Computed values

ωB97M-V/SMD//B3LYP-D4 gives the first intermediate in the cleavage of the Sn–O bond of the SnO2 cluster model Sn(OH)3-OSn(OH)3 by HF2⁻ in water (no further explicit waters, etchant at 1 mol/L, a path on which the metal first binds the new group; at this point: with the bond whole and a new group other than water on the metal) a Sn-O Wiberg bond order (bond to the leaving group) of 0.63, an intrinsic atomic orbital charge on the central Sn of 2.02 e, an intrinsic atomic orbital charge on the leaving O of -1.04 e and a Sn-F Wiberg bond order (new bond) of 0.45.
ωB97M-V/SMD//B3LYP-D4 predicts that the second intermediate in the aqueous cleavage of the Sn-O bond of Sn(OH)3-OZn(OH)(H2O)2 (a cluster model of an oxide of In, Ga, Zn or Sn, such as IGZO or ITO) by H2O2 (keeping its O-O bond) (3 further explicit waters, etchant at 1 mol/L, a path on which the metal first binds the new group; at this point: with the bond whole and a new group other than water on the metal) has a Sn-O Wiberg bond order (bond to the leaving group) of 0.42 and an intrinsic atomic orbital charge on the leaving O of -0.99 e.
ωB97M-V/SMD//B3LYP-D4 gives the Sn(OH)3-OSn(OH)3 cluster model of SnO2 at the fourth transition state of its aqueous Sn-O bond cleavage by HF2⁻ (no further explicit waters, etchant at 1 mol/L, a path on which the metal first binds the new group; at this point: Sn-O breaks) a Sn-O Wiberg bond order (bond to the leaving group) of 0.04, an intrinsic atomic orbital charge on the central Sn of 2.04 e and an intrinsic atomic orbital charge on the leaving O of -0.92 e.
ωB97M-V/SMD//B3LYP-D4 predicts that the second transition state for Sn–O bond cleavage in Sn(OH)2F-OSn(OH)3 (SnO2 cluster model) by HF in aqueous solution (3 further explicit waters, etchant at 1 mol/L, a path on which the metal first binds the new group; at this point: Sn-O breaks and H transfer) has a Sn-O Wiberg bond order (bond to the leaving group) of 0.05, an intrinsic atomic orbital charge on the central Sn of 2.03 e and an intrinsic atomic orbital charge on the leaving O of -0.89 e.